Computed values

SrGa4Te7 (space group Pmn21)
functional: r²SCAN+rVV10
computed least direct gap with spin-orbit coupling: 1.29 eV

Mo$_{4}$W$_{2}$TaTi$_{2}$ (space group #12)
functional: r²SCAN
volume: 16.0 Å³/atom

In4Ti3Br12 (space group Cm)
functional: r²SCAN+U+rVV10
electron mass (along b): 4.9 m_e
electron mass (at 7° from c): 27 m_e

Sc$_{2}$(SeO$_{3}$)$_{3}$·3H$_{2}$O (space group #161)
functional: r²SCAN with spin–orbit coupling
valence spin splitting: 0.00 meV
conduction spin splitting: 0.00 meV

C$_{15}$H$_{10}$F$_{3}$NO$_{2}$ (space group #4)
functional: r²SCAN+rVV10
field gradient Vzz (N): -10.9 ×10²¹ V/m²
field gradient's asymmetry (N): 0.76
quadrupole coupling size (N): 5.40 MHz
highest NQR line (N): 5.07 MHz

BaHfP2 (space group R-3m)
functional: r²SCAN
elastic constant (C11): 131 GPa
elastic constant (C12): 36.3 GPa
elastic constant (C13): 51.8 GPa
elastic constant (C33): 157 GPa
elastic constant (C44): 61.7 GPa
elastic constant (C14): 22.4 GPa

InBiTe (space group #62)
functional: GW (G₀W₀@r²SCAN)
computed least direct gap: 1.04 eV
quasiparticle weight at valence top: 0.77
quasiparticle weight at conduction bottom: 0.78
computed band gap with spin-orbit coupling: 0.51 eV
computed least direct gap with spin-orbit coupling: 0.54 eV

Be$_{2}$Ag$_{2}$NaF$_{7}$ (space group #155)
functional: r²SCAN
mean Bader charge (Na): 0.92 e
mean Bader charge (Ag): 0.77 e
mean Bader charge (Be): 1.78 e
mean Bader charge (F): -0.86 e